the reaction Ir(MeCp)* + O* → Ir(cyclo[C(CH2)CHCHCHCH])* + OH* on Ir(211) was studied in harmonic transition-state theory on rev-vdW-DF2 (remark: this method missed its lab check on barriers; an adsorbate's ring lies on the surface, and has nearly left its metal), where its log10(k$_{rev}$/s⁻¹) at 300 °C, per site at unit coverages equals -1.6. An ordered monolayer of the alcohol C8H18O (R-OH → RO* + ½ H2, R = octyl) on adsorbate-free Al(111) surface (packing density 4.84 molecules/nm², 1 per supercell) was studied in BEEF-vdW on rev-vdW-DF2 geometries (remark: not checked against measurements; a thicker slab binds a little more weakly), where its ΔE$_{rxn}$ per molecule (vs uncoated surface + gas, negative if favourable) equals -1.31 eV. Within r2SCAN+rVV10, a RuAl(110)/Pca2_1-Hf$_{0.5}$Zr$_{0.5}$O$_{2}$(001)/RuAl(110) heterostructure under short-circuit boundary conditions (10 cation planes thick, ordered alloy, CsCl-type RuAl strained to fit the film, abrupt single-domain model, polarization counted from cubic fluorite, at the interface that the polarization points away from) (remark: not checked against measurements) is found to have an areal density of Zr(film)–Ru(electrode) contacts of 6.3 per nm², a shortest Zr(film)–Ru(electrode) distance of 2.72 Å, a mean contact distance between the film's zirconium and the electrode's ruthenium atoms of 3.26 Å, an areal density of Hf(film)–Ru(electrode) contacts of 6.3 per nm², a shortest Hf(film)–Ru(electrode) distance of 2.75 Å and a mean contact distance between the film's hafnium and the electrode's ruthenium atoms of 3.32 Å. Within DD-PBE0 on HSE06 geometries, the calcium–vacancy complex (Ca$_{\mathrm{Hf}}$–V$_{\mathrm{O}}$) in monoclinic HfO$_{2}$ (P2$_{1}$/c, No. 14) (q = +1, S = 1/2, 3-fold coordinated O site with a mean Hf–O distance of 2.08 Å, approximate C1 symmetry) (remark: this charge is never the stable one) is found to have an integrated spin density summed over all Ca sites of 0.00 electrons, an integrated spin density summed over all Hf sites of -0.03 electrons and an integrated spin density summed over all O sites of 1.03 electrons. The reaction B-O + HCl → B-Cl + H-O of one molecule with one B-O bond in Si$_{30}$B$_{8}$O$_{72}$ glass (a borosilicate with cation ratio B:Si = 4:15) (one typical site, d(B–O) = 1.36 Å, ∠B–O–Si = 149°, attacked B coordination 3 O, leaving O coordination 1 B + 1 Si) was studied in PBE0-D3(BJ) on r2SCAN+rVV10 geometries (remark: the glass is a bond-switching model), where its computed band gap at Γ of the host cell before the molecule is added equals 8.25 eV and its computed Γ-point band gap of the supercell in the pre-reaction complex equals 7.87 eV. Si3H8 adsorbed on Ru/Si-terminated CsCl-type RuSi(110) precovered with 2.1 tmm per nm² (0.97 nm² cell, tmm: trimethylenemethane) was studied in r2SCAN+rVV10//rev-vdW-DF2 (remark: the same calculation in rev-vdW-DF2 missed its lab check on clean surfaces; an adsorbate has partly split; it may split as it lands), where its surface binding energy of the adsorbate, E$_{b}$ (negative if bound) equals -3.93 eV and its ΔE$_{ads}$ relative to the clean surface (positive = weaker adsorption) equals 0.30 eV. a perovskite BaTiO$_{3}$/BaZrO$_{3}$ (110) superlattice (2 and 2 cation planes in turn, stress-free, space group Pma2, pseudocubic axes a ≤ b, single domain at 0 K and fixed strain) was studied in r2SCAN+rVV10 with PBEsol's Born charges and ε∞ (remark: this method missed its lab check; the cell is polar, so this may be a frozen ferroelectric's response), where its orientationally averaged static dielectric constant equals 65.7, its out-of-plane static relative permittivity equals 74.7, its static k-value in the a direction equals 84.4, its ε$_{b}$(0) equals 84.4 and its ε$_{c}$(0) equals 28.4. Within HSE06 on r2SCAN geometries, an O atom (neighbours In at 2.10 Å (which has 6 O), In at 2.11 Å (5 O), In at 2.14 Å (6 O); 2.56 Å from the defect) at an O vacancy holding two H (charge 0; as two H on metals; the missing O was bonded to 3 In; nearest metals In at 2.0 Å, In at 2.3 Å, In at 2.5 Å, Zn at 2.9 Å and In at 3.4 Å) in amorphous InZnO_x (In/Zn = 5/1) (remark: such values missed their lab check; a learned potential made the glass) is found to have a nuclear quadrupole coupling constant C_Q of ¹⁷O of 4.57 MHz and an EFG tensor asymmetry of 0.59. Ga on Ge's site next to a vacancy of Ge in diamond-cubic Ge (Fd-3m) (at the measured lattice, charge 0, spin 1/2, about Cs symmetry, nucleus: Ge with 3 Ge at 2.48 to 2.53 Å, 3.58 Å from the atom with the most spin, mean of 2 alike) was studied in PBEsol on HSE06 geometries (remark: sensitive to the k-mesh), where its site spin magnetisation (Voronoi-cell integration) equals 0.029 electrons. C$_{2}$H$_{5}$ on F-precovered Ru(0001) (11.8 F/nm²) (cell cross-section 1.02 nm^2) was studied in rev-vdW-DF2 (remark: this method missed its lab check on clean surfaces; the layer rearranges into a higher form than its reference, and a lower one may exist), where its E$_{f}$ (vs. CH$_{4}$(g), H$_{2}$(g)) equals 1.53 eV and its ΔE$_{ads}$ relative to the clean surface (positive = weaker adsorption) equals 0.79 eV. A Zn atom (bonded to 4 O; 3.76 Å from the defect) at an O vacancy holding one H (charge -1; as H on metal; the missing O was bonded to 3 In and 1 Zn; nearest metals In at 2.0 Å, In at 2.0 Å, Zn at 2.3 Å, In at 2.5 Å and In at 3.7 Å) in amorphous In-Ga-Zn-O (In:Ga:Zn = 5:1:3) was studied in r²SCAN (remark: such values missed their lab check; a learned potential made the glass; it may ionize in a larger cell; metals trap two of the electrons, and in HSE06 such forms are almost never as stable as charge +1), where its C_Q (e²qQ/h) of ⁶⁷Zn equals 18.8 MHz and its EFG tensor asymmetry equals 0.19. a 4-layer stack of GaS in AbbA BccB CaaC BccB stacking (sites lettered from the bottom, anions in capitals) was studied in rev-vdW-DF2 with spin-orbit coupling (remark: not checked against measurements), where its computed band-gap energy equals 1.73 eV. Gallium on the phosphorus site (Ga$_{\mathrm{P}}$) in cubic GaP (charge 0, spin 1, about C3v symmetry, nucleus: Ga with 3 P at 2.33 to 2.36 Å and 1 Ga at 2.50 Å, 2.5 Å from the atom with the most spin, mean of 3 alike) was studied in DD-PBE0 on HSE06 geometries (remark: the ground state is unsure), where its site spin magnetisation (Voronoi-cell integration) equals 0.194 electrons. gaseous InC13H27O2 in the saturated vapor over solid In2(C5H9O2)2(C4H9)4 (C5H9O2 has SMILES [O-]CC1CCCO1, C4H9 has SMILES [CH2-]C(C)C) (molecular solid of P$\bar{1}$ symmetry, primitive cell containing 1 formula unit, packing assumed from the corresponding aluminum compound) was studied in r2SCAN-D4//rev-vdW-DF2 (remark: the same calculation in rev-vdW-DF2 missed its lab check on differences between like compounds; melting and decomposition are ignored; this method overstates metal-organics' vapor pressures, on average over tenfold), where its mol. frac. at temp. where VP is 1 Torr equals 0.00044. A gadolinium-for-zinc substitution (Gd$_{\mathrm{Zn}}$) in GaInO$_{4}$Zn (R3m, No. 160) (ordered model, q = +1, n$_{def}$ = 1×10²⁰ cm⁻³, without phonon-carrier scattering) was studied in PBEsol (partly with r2SCAN force constants) + T-matrix and Boltzmann transport (remark: the same calculation in r2SCAN missed its lab check on dopants that give free carriers; the defect's scattering is probably a little low; the real, disordered material conducts heat much less well), where its defect contribution to the mean phonon scattering rate at 0.5 THz equals 0.11 ns⁻¹, its defect contribution to the mean phonon scattering rate at 1 THz equals 2.8 ns⁻¹, its defect contribution to the mean phonon scattering rate at 1.5 THz equals 43 ns⁻¹, its defect contribution to the mean phonon scattering rate at 2 THz equals 150 ns⁻¹, its defect contribution to the mean phonon scattering rate at 3 THz equals 71 ns⁻¹ and its defect contribution to the mean phonon scattering rate at 4 THz equals 46 ns⁻¹. N_O defect near the interface between amorphous Al$_{2}$O$_{3}$ and the amorphous InGa$_{3}$Zn$_{2}$O$_{8}$ beneath it (1.2 Å deep in the a-Al$_{2}$O$_{3}$ layer measured from interface 1, bonded to 2 Al and 1 Ga) was studied in HSE06 (remark: one site in one model; includes a wider rearrangement of the stack; not converged with the cell's size; an unsure charge correction; this method missed its lab check; includes rebonding), where its energy of the vertical +5 → +4 charge transition level measured from the valence band edge of amorphous InGa$_{3}$Zn$_{2}$O$_{8}$ equals 3.32 eV, its reorganization energy in the final charge state, q = +5 → +4 equals 2.18 eV and its ΔQ (+5/+4) equals 7.6 amu^½ Å. an O vacancy near the interface of monoclinic HfO2(001) on amorphous SiO2 (6.2 Å into the amorphous SiO2 from interface 1) was studied in HISS (remark: one site in one model; one charge is only metastable; includes a wider rearrangement of the stack; the same calculation in HSE06 missed its lab check), where its (+2/+1) charge transition level above the VBM of monoclinic HfO$_{2}$ equals 6.97 eV. an O vacancy with added NH near the interface of amorphous Al$_{2}$O$_{3}$ on β-Ga$_{2}$O$_{3}$($\bar{2}$01) (depth in a-Al$_{2}$O$_{3}$ = 1.1 Å, relative to interface 1) was studied in HSE06 (remark: one site in one model; the passivant doesn't stay bonded at the defect), where its total spin moment in charge state +6 equals 0.00 μ_B. Within r²SCAN, diffusion of the Si self-interstitial along the coincidence interface of Si-terminated NiSi2(111) with N-terminated TiN(111) (7:12 coincidence cell, rotation angle 10.9°, TiN strained by -2.8% and -2.8%) (remark: this method missed its lab check; an idealized interface) is found to have a [$\bar{1}$01] migration barrier of 1.51 eV and a [1$\bar{2}$1] migration barrier of 1.51 eV. The carbon–hydrogen complex (C$_{\mathrm{As}}$–H$_{\mathrm{i}}$) in zinc-blende AlAs (F$\bar{4}$3m, No. 216) (charge 0, C3v symmetry, local vibrational mode: the 9th highest of 9, 2-fold degenerate, in a phonon gap) was studied in r²SCAN, where its modal KE fraction (nearby As, 3rd highest value of 6) equals 0.04, its mode kinetic energy fraction on the 4th-largest contributor of 6 nearby As atoms equals 0.03, its mode kinetic energy fraction on the 5th-largest contributor of 6 nearby As atoms equals 0.03, its mode kinetic energy fraction on the 6th-largest contributor of 6 nearby As atoms equals 0.03 and its fraction of the mode's kinetic energy localized on the defect's H atom equals 0.02. A loss peak (mostly the O-H stretch of hydrogen-bonded OH bonded to Si; the 3rd highest in wavenumber of 3 such) in the infrared difference spectrum (after less before, reacting groups only, field normal to the surface, 20 cm-1 line width) of the step Si-O-H* + HfCl4 → Si-O-HfCl3* + HCl (earlier: SiCl4 binds at O-H and loses Cl as HCl, then H2O replaces the grafted group's Cl with OH, releasing HCl (three times)) on OH-terminated α-cristobalite SiO$_{2}$(101) with 4.9 single Si-OH groups per nm² (supercell cross-section 1.6 nm²) was studied in r2SCAN+rVV10 (remark: not checked against measurements; the product may have lower forms), where its I$_{IR}$ lost per cell (one line of equal height) equals 8.1 km/mol. Within PBEsol ΔSCF on HSE06 geometries, an O atom (bonded to 2 Zr at 1.98 to 2.03 Å with an angle of 139°; 5.3 Å from the defect's centre; 5.2 Å into the amorphous ZrO2 from the other interface) at an O vacancy (charge +1; spin moment 1 μB; 1.8 Å into the amorphous ZrO2 from the interface) in a stack of non-crystalline ZrO$_{2}$ layer over a non-crystalline Al$_{2}$O$_{3}$ underlayer (remark: atoms' shifts narrowly missed their lab check; one small model of the interface; the mean of any spin-split line) is found to have an O 1s core-electron binding energy shift (ΔCEBE), zeroed at the interior average of the amorphous ZrO$_{2}$ film without the defect of -0.21 eV. Within r²SCAN, a Zn atom (bonded to 4 O; to 5 O without the defect; 3.11 Å from the defect) at interstitial H (charge +1; as a hydroxyl; nearest metals Zn at 2.3 Å, Zn at 2.3 Å, Zn at 2.4 Å, Zn at 2.6 Å and Zn at 2.9 Å) in amorphous GaZnO_x (Ga/Zn = 1/5) (remark: not checked against measurements; a learned potential made the glass; without the cell's charged background, about 0.2 eV higher per unit of positive charge; with the core hole its sign may differ) is found to have an initial-state chemical shift of the Zn 1s binding energy from its mean in the defect-free film of 0.02 eV and an initial-state contribution to the Zn 1s binding energy shift, referenced to the same atom with no defect present of 0.06 eV. An O atom (in O2Ru; bonded to Ru, and to 3 Ti of the surface; one of 2 alike) of reacted RuO4 (split into ORu (on Ti) and 3 × O (on Ti)) on bare Ti(0001) (coverage 0.84 per nm²) was studied in r2SCAN ΔSCF on r2SCAN+rVV10 geometries (remark: not checked against measurements; other products may be lower), where its O 1s binding energy shift relative to O bonded to Ru in gas-phase RuO$_{4}$ (work function of the adsorbate-free surface added) equals -4.01 eV, its O 1s BE shift, initial-state part (adsorbate-free surface WF added, reference: O bonded to Ru in gas-phase RuO$_{4}$) equals -1.43 eV and its electronic relaxation part of the work-function-corrected oxygen 1s XPS shift vs. O attached to Ru in RuO$_{4}$ vapour (Φ of the adsorbate-free surface added) equals -2.58 eV.